Calculated properties

Within HSE06 + transition-state theory with a kT/h prefactor, non-defect Hf-O bond near the interface of a-In2O3 covered by a-HfO2 (2.0 Å into the amorphous HfO2 from interface 1, total charge 0, reaction: among the atoms of Hf-O + HF, a step that breaks In-O, In-O, In-O, In-O, In-O, Hf-O, Hf-O, Hf-F, Hf-O, Hf-O and Hf-F and forms In-O, In-O, In-O, In-O, Hf-O, Hf-O, Hf-F, Hf-F, Hf-O and Hf-O) (remark: one path at one site in one model; a more direct path may be much lower; may include a change elsewhere in the stack; not checked against measurements) is found to have a log10 of the forward rate per second (at 125 °C) of -5.2, a log10 of the forward rate per second (at 400 °C) of 2.4, a log10 of the reverse rate per second (at 125 °C) of 2.8 and a log10 of the reverse rate per second (at 400 °C) of 7.2.